r²SCAN gives rhombohedral intermetallic Pd2Be11 (space group R3m) a net transport spin polarization along the majority-spin direction of 0.0 %, a min. plasma freq. over all directions of 3.07 eV, a largest plasma energy ħω_p along any direction of 3.27 eV, a ρλ figure of merit of 31.2 10⁻¹⁶ Ω m², a (ρλ)_min (best transport axis) of 29.0 10⁻¹⁶ Ω m² and a highest ρλ among the transport axes of 32.4 10⁻¹⁶ Ω m².
r²SCAN+rVV10 gives Nd2SbTe3 (space group P42/nmc) a net transport spin polarization along the majority-spin direction of 0.0 %, a √⟨v_F²⟩ of 13.86 10⁵ m/s, a min. plasma freq. over all directions of 0.48 eV, a ρλ figure of merit of 30.3 10⁻¹⁶ Ω m², a (ρλ)_min (best transport axis) of 20.3 10⁻¹⁶ Ω m² and a largest plasma energy ħω_p along any direction of 5.84 eV.
r²SCAN gives MnRh3P (space group P4/nmm) a net transport spin polarization along the majority-spin direction of 0.0 %, a min. plasma freq. over all directions of 1.12 eV, a largest plasma energy ħω_p along any direction of 4.34 eV, a ρλ figure of merit of 15.3 10⁻¹⁶ Ω m², a (ρλ)_min (best transport axis) of 10.7 10⁻¹⁶ Ω m² and a highest ρλ among the transport axes of 101.3 10⁻¹⁶ Ω m².
r²SCAN gives orthorhombic intermetallic SrNiIn4 (space group Cmcm) a net transport spin polarization along the majority-spin direction of 0.0 %, a min. plasma freq. over all directions of 3.94 eV, a largest plasma energy ħω_p along any direction of 5.89 eV, a ρλ figure of merit of 16.6 10⁻¹⁶ Ω m², a (ρλ)_min (best transport axis) of 12.1 10⁻¹⁶ Ω m² and a highest ρλ among the transport axes of 24.0 10⁻¹⁶ Ω m².
r²SCAN+rVV10 predicts that trigonal lithium zinc silicide (Li3Zn2Si2) (space group P3m1) has a net transport spin polarization along the majority-spin direction of 0.0 %, a √⟨v_F²⟩ of 6.58 10⁵ m/s, a min. plasma freq. over all directions of 0.99 eV, a ρλ figure of merit of 21.1 10⁻¹⁶ Ω m², a (ρλ)_min (best transport axis) of 15.0 10⁻¹⁶ Ω m² and a highest ρλ among the transport axes of 117.5 10⁻¹⁶ Ω m².
r²SCAN predicts that ScNi (space group Pm-3m) has a net transport spin polarization along the majority-spin direction of 0.0 %, a min. plasma freq. over all directions of 6.58 eV, a largest plasma energy ħω_p along any direction of 6.58 eV, a ρλ figure of merit of 7.2 10⁻¹⁶ Ω m², a (ρλ)_min (best transport axis) of 7.2 10⁻¹⁶ Ω m² and a highest ρλ among the transport axes of 7.2 10⁻¹⁶ Ω m².
r²SCAN gives tetragonal copper tungsten oxide (CuW3O9) (space group P4/mmm) a net transport spin polarization along the majority-spin direction of 6 %, a min. plasma freq. over all directions of 3.88 eV, a largest plasma energy ħω_p along any direction of 4.15 eV, a ρλ figure of merit of 20.2 10⁻¹⁶ Ω m², a (ρλ)_min (best transport axis) of 19.4 10⁻¹⁶ Ω m² and a highest ρλ among the transport axes of 21.8 10⁻¹⁶ Ω m².
r²SCAN+rVV10 gives h-ScRuSi a net transport spin polarization along the majority-spin direction of 0.0 %, a √⟨v_F²⟩ of 4.11 10⁵ m/s, a min. plasma freq. over all directions of 1.02 eV, a ρλ figure of merit of 36.5 10⁻¹⁶ Ω m², a (ρλ)_min (best transport axis) of 14.1 10⁻¹⁶ Ω m² and a highest ρλ among the transport axes of 173.3 10⁻¹⁶ Ω m².
r²SCAN gives monoclinic intermetallic La4PaCoRu (space group Cc) a net transport spin polarization along the majority-spin direction of 0.0 %, a min. plasma freq. over all directions of 1.59 eV, a largest plasma energy ħω_p along any direction of 2.03 eV, a ρλ figure of merit of 32.3 10⁻¹⁶ Ω m², a (ρλ)_min (best transport axis) of 26.4 10⁻¹⁶ Ω m² and a highest ρλ among the transport axes of 40.1 10⁻¹⁶ Ω m².
r²SCAN gives cubic silver bismuth oxide (Ag7BiO8) (space group Fm-3m) a net transport spin polarization along the majority-spin direction of 0.0 %, a min. plasma freq. over all directions of 4.61 eV, a largest plasma energy ħω_p along any direction of 4.61 eV, a ρλ figure of merit of 10.6 10⁻¹⁶ Ω m², a (ρλ)_min (best transport axis) of 10.6 10⁻¹⁶ Ω m² and a highest ρλ among the transport axes of 10.6 10⁻¹⁶ Ω m².
PBE predicts that Zr3Pd (space group P4/mmm) has a net transport spin polarization along the majority-spin direction of 0.0 %.
r²SCAN gives zinc blende AgO a net transport spin polarization along the majority-spin direction of -85 %, a min. plasma freq. over all directions of 4.15 eV, a largest plasma energy ħω_p along any direction of 4.15 eV, a ρλ figure of merit of 10.5 10⁻¹⁶ Ω m², a (ρλ)_min (best transport axis) of 10.5 10⁻¹⁶ Ω m² and a highest ρλ among the transport axes of 10.5 10⁻¹⁶ Ω m².
r²SCAN predicts that cubic intermetallic Pd2MnIn (space group Fm-3m) has a net transport spin polarization along the majority-spin direction of 21 %, a min. plasma freq. over all directions of 7.35 eV, a largest plasma energy ħω_p along any direction of 7.35 eV, a ρλ figure of merit of 8.5 10⁻¹⁶ Ω m², a (ρλ)_min (best transport axis) of 8.5 10⁻¹⁶ Ω m² and a highest ρλ among the transport axes of 8.5 10⁻¹⁶ Ω m².
r²SCAN predicts that trigonal Y4BCF4 (space group P-3m1) has a net transport spin polarization along the majority-spin direction of 0.0 %, a min. plasma freq. over all directions of 0.04 eV, a largest plasma energy ħω_p along any direction of 3.20 eV, a ρλ figure of merit of 35.4 10⁻¹⁶ Ω m², a (ρλ)_min (best transport axis) of 23.6 10⁻¹⁶ Ω m² and a √⟨v_F²⟩ of 4.91 10⁵ m/s.
r²SCAN gives orthorhombic ordered VGa0.75Al2.25 (space group Pmm2) a net transport spin polarization along the majority-spin direction of 0.0 %, a min. plasma freq. over all directions of 0.96 eV, a largest plasma energy ħω_p along any direction of 1.41 eV, a ρλ figure of merit of 81.8 10⁻¹⁶ Ω m², a (ρλ)_min (best transport axis) of 49.1 10⁻¹⁶ Ω m² and a highest ρλ among the transport axes of 126.2 10⁻¹⁶ Ω m².
r²SCAN gives CaNi2As2 (space group I4/mmm) a net transport spin polarization along the majority-spin direction of 0.0 %, a min. plasma freq. over all directions of 4.34 eV, a largest plasma energy ħω_p along any direction of 5.75 eV, a ρλ figure of merit of 12.2 10⁻¹⁶ Ω m², a (ρλ)_min (best transport axis) of 9.5 10⁻¹⁶ Ω m² and a highest ρλ among the transport axes of 14.3 10⁻¹⁶ Ω m².
r²SCAN+rVV10 gives YZn6Ga2 (space group P4/mmm) a net transport spin polarization along the majority-spin direction of 0.0 %, a √⟨v_F²⟩ of 10.04 10⁵ m/s, a min. plasma freq. over all directions of 5.80 eV, a ρλ figure of merit of 15.1 10⁻¹⁶ Ω m², a (ρλ)_min (best transport axis) of 14.2 10⁻¹⁶ Ω m² and a highest ρλ among the transport axes of 15.7 10⁻¹⁶ Ω m².
r²SCAN predicts that tetragonal calcium silver silicide (CaAg2Si2) (space group I4/mmm) has a net transport spin polarization along the majority-spin direction of 0.0 %.
r²SCAN gives selenospinel CuRh2Se4 a net transport spin polarization along the majority-spin direction of 0.0 %, a min. plasma freq. over all directions of 1.86 eV, a largest plasma energy ħω_p along any direction of 1.86 eV, a ρλ figure of merit of 28.0 10⁻¹⁶ Ω m², a (ρλ)_min (best transport axis) of 28.0 10⁻¹⁶ Ω m² and a highest ρλ among the transport axes of 28.0 10⁻¹⁶ Ω m².
r²SCAN+rVV10 gives orthorhombic calcium iridium nitride (Ca4IrN3) (space group Amm2) a net transport spin polarization along the majority-spin direction of 0.0 %, a √⟨v_F²⟩ of 9.60 10⁵ m/s, a min. plasma freq. over all directions of 0.05 eV, a ρλ figure of merit of 41.2 10⁻¹⁶ Ω m², a (ρλ)_min (best transport axis) of 13.8 10⁻¹⁶ Ω m² and a ħω_p (max) of 5.85 eV.
r²SCAN predicts that ThWB2 (space group Pnma) has a net transport spin polarization along the majority-spin direction of 0.0 %, a min. plasma freq. over all directions of 1.54 eV, a largest plasma energy ħω_p along any direction of 2.00 eV, a ρλ figure of merit of 40.2 10⁻¹⁶ Ω m², a (ρλ)_min (best transport axis) of 33.0 10⁻¹⁶ Ω m² and a highest ρλ among the transport axes of 49.3 10⁻¹⁶ Ω m².
r²SCAN gives orthorhombic calcium palladium silicide (Ca2Pd2Si) (space group Fdd2) a net transport spin polarization along the majority-spin direction of 0.0 %, a min. plasma freq. over all directions of 1.21 eV, a largest plasma energy ħω_p along any direction of 2.50 eV, a ρλ figure of merit of 48.1 10⁻¹⁶ Ω m², a (ρλ)_min (best transport axis) of 33.9 10⁻¹⁶ Ω m² and a highest ρλ among the transport axes of 101.7 10⁻¹⁶ Ω m².
PBE predicts that cubic intermetallic Ir2BeGa (space group Fm-3m) has a net transport spin polarization along the majority-spin direction of 0.0 %.
r²SCAN+rVV10 predicts that monoclinic barium silicide (BaSi7) (space group C2/m) has a net transport spin polarization along the majority-spin direction of 0.0 %, a √⟨v_F²⟩ of 6.16 10⁵ m/s, a min. plasma freq. over all directions of 1.84 eV, a ρλ figure of merit of 22.4 10⁻¹⁶ Ω m², a (ρλ)_min (best transport axis) of 12.8 10⁻¹⁶ Ω m² and a highest ρλ among the transport axes of 70.7 10⁻¹⁶ Ω m².
r²SCAN+rVV10 gives orthorhombic strontium nickel silicide (SrNi2Si) (space group Pmmn) a net transport spin polarization along the majority-spin direction of 0.0 %, a √⟨v_F²⟩ of 5.84 10⁵ m/s, a min. plasma freq. over all directions of 1.10 eV, a ρλ figure of merit of 18.6 10⁻¹⁶ Ω m², a (ρλ)_min (best transport axis) of 12.2 10⁻¹⁶ Ω m² and a highest ρλ among the transport axes of 156.5 10⁻¹⁶ Ω m².
r²SCAN+rVV10 gives trigonal sodium copper sulfide (NaCu2S2) (space group P-3m1) a net transport spin polarization along the majority-spin direction of 0.0 %, a √⟨v_F²⟩ of 2.87 10⁵ m/s, a min. plasma freq. over all directions of 1.50 eV, a ρλ figure of merit of 18.2 10⁻¹⁶ Ω m², a (ρλ)_min (best transport axis) of 13.5 10⁻¹⁶ Ω m² and a highest ρλ among the transport axes of 62.3 10⁻¹⁶ Ω m².
r²SCAN predicts that tetragonal palladium indium sulfide (Pd4In2S) (space group P4/mmm) has a net transport spin polarization along the majority-spin direction of 0.0 %.
r²SCAN+rVV10 gives monoclinic thorium carbide (ThC2) (space group C2/c) a net transport spin polarization along the majority-spin direction of 0.0 %, a √⟨v_F²⟩ of 6.07 10⁵ m/s, a min. plasma freq. over all directions of 2.36 eV, a ρλ figure of merit of 13.7 10⁻¹⁶ Ω m², a (ρλ)_min (best transport axis) of 9.8 10⁻¹⁶ Ω m² and a highest ρλ among the transport axes of 45.8 10⁻¹⁶ Ω m².
r²SCAN predicts that Nb4NiP (space group P4/mcc) has a net transport spin polarization along the majority-spin direction of 0.0 %, a min. plasma freq. over all directions of 2.62 eV, a largest plasma energy ħω_p along any direction of 3.51 eV, a ρλ figure of merit of 16.1 10⁻¹⁶ Ω m², a (ρλ)_min (best transport axis) of 11.9 10⁻¹⁶ Ω m² and a highest ρλ among the transport axes of 19.6 10⁻¹⁶ Ω m².
r²SCAN predicts that MnNiCuGe2 (space group Pmma) has a net transport spin polarization along the majority-spin direction of 34 %, a min. plasma freq. over all directions of 3.96 eV, a largest plasma energy ħω_p along any direction of 5.19 eV, a ρλ figure of merit of 13.3 10⁻¹⁶ Ω m², a (ρλ)_min (best transport axis) of 11.5 10⁻¹⁶ Ω m² and a highest ρλ among the transport axes of 18.2 10⁻¹⁶ Ω m².
PBEsol predicts that tetragonal sodium aluminum germanide (NaAl5Ge) (space group P4/nmm) has a net transport spin polarization along the majority-spin direction of 0.0 % and a plasma frequency anisotropy (ω_p,max − ω_p,min) of 6.67 eV.
r²SCAN+rVV10 gives 3R-TaS2 (space group R3m) a net transport spin polarization along the majority-spin direction of 17 %, a √⟨v_F²⟩ of 2.54 10⁵ m/s, a min. plasma freq. over all directions of 0.51 eV, a ρλ figure of merit of 26.9 10⁻¹⁶ Ω m², a (ρλ)_min (best transport axis) of 18.3 10⁻¹⁶ Ω m² and a highest ρλ among the transport axes of 408.3 10⁻¹⁶ Ω m².